1. Na2MnSiSe4 (space group P-4), (100) biaxial strain, ε = +0.5%: PBEsol largest spin moment on one atom 4.035 μB, energy relative to the unstrained cell 0.099 meV/atom, mean in-plane stress, positive in tension 0.212 GPa
2. Hf2MoWO10 (space group Pm): MACE-MPA-0 (machine-learned potential) volume 13 Å³ per atom
3. MoIrSi (space group Pnma): PBEsol formation energy -0.6 eV per atom
4. Li4CaBi2 (space group R-3m): PET-MAD-S 1.6 (machine-learned potential) bulk modulus 29 GPa
5. krypton (Kr) (space group Im-3m): mTASK mean electron effective mass 0.54 electron masses [expt.: Kr (solid, Fm-3m): electron mass 0.5 m_e (from Wannier series of methyl iodide impurity, impurity absorption spectra)]
6. CsMg4PAs2 (space group P4/mmm): PBEsol formation energy -0.7 eV per atom
7. BaMnAs2O8 (space group C2/m): r2SCAN theoretical band gap 1.7 eV
8. Sr3Ag2Zn2P4 (space group P-3m1), (10-10) biaxial strain, ε = +1.2%: TM theoretical band gap 0.0 eV
9. HgSnBi2 (space group Fm-3m), on the lattice of CdSnBi2: r2SCAN density of states within about 0.2 eV of the Fermi level 0.636 states/eV per atom, mean Fermi velocity 8.603 10⁵ m/s
10. beta-copper diarsenate, ε_[001] = +1.6%, uniaxial: PBEsol theoretical band gap 0.0 eV
11. Ga6N2P3As (space group Cm): PET-OMat-S (machine-learned potential) volume 18 Å³ per atom
12. ScHfAu4Si2 (space group Amm2): LDA density of states within about 0.2 eV of the Fermi level 0.313 states/eV per atom
13. Al2GeS (space group I-42d), at 6 GPa: HSE06 mean electron effective mass 0.29 electron masses
14. NiCu4Ag4 (space group I4/mmm): HSE06 density of states within about 0.2 eV of the Fermi level 0.240 states/eV per atom
15. elemental chlorine (Cl) (space group C2/m): r²SCAN+D3(BJ) (remark: doubtful) hole mass (harmonic mean over directions) 1.200 m_e
16. Ni3Cu2 (space group R-3m): HISS theoretical band gap 0.0 eV